Task: estimate the PBEsol result for Sc-doped wurtzite GaN with Sc on 8.33% of cation sites ((0001) film, equibiaxial strain -1%, one SQS realization (Ga44Sc4N48), single polarization domain) (remark: not checked against measurements).
Answer: elastic constant C11 334 GPa, elastic constant C12 143 GPa, elastic constant C13 108 GPa, elastic constant C33 356 GPa and elastic constant C44 82 GPa

Task: estimate the PBE0-D3(BJ)/SMD//B3LYP-D4 with 12 explicit outer waters result for the aqueous equilibrium [Sc(HO2)(H2O)5]²⁺ ⇌ [Sc(HO2)(OH)(H2O)4]⁺ + H⁺ (ligand, in any protonation state: peroxide) (remark: the same calculation in ωB97M-V/SMD missed its lab check; the method's mean absolute error on like measurements is 2.2 log units).
Answer: pKa at 25 °C 1.5